Calculated properties

| Formula | Symmetry | Case | Functional | Surface energy per unit area [J m-2] |
|---|---|---|---|---|
| monoclinic AlAgSSe | No. 9 | (010) surface plane, 12.2 Å thick film | PBE | 0.35 |